- gaseous InMeCl, name: chloro(methyl)indium: ωB97M-V without VV10//ωB97X-D3(BJ) (remark: not checked against measurements) mean static electronic polarizability ⟨α⟩ 11.0 Å³
- substitutional As at a site 4.6 Å below the Pt(111) surface: rev-vdW-DF2 (remark: this method missed its lab check on pure metals) formation energy of substitutional As at the Pt site relative to AsH<sub>3</sub>(g) − 3/2 H<sub>2</sub>(g) and Pt(s) -0.90 eV